When a surface Al atom (bonded to 5 O, and to O of the adsorbate; 2.0 Å below the adsorbate-free surface's top heavy atom) beside intact adsorbed RuCpEt(CO)2 on amorphous Al2O3 with a surface OH density of 7.2 nm⁻² (coverage = 0.90/nm2) is calculated with r2SCAN ΔSCF on r2SCAN+rVV10 geometries (remark: its lab check passed, but had no case like this; one small patch, and a learned potential made the glass; the surface is metastable, as it has a lower form), the core-level Al 2p3/2 binding-energy shift (relative to the substrate's own line) is 0.84 eV, the initial-state part of the Al 2p3/2 shift (relative to the substrate's own line) is 0.74 eV and the final-state (screening) part of the Al 2p3/2 shift (relative to the substrate's own line) is 0.10 eV.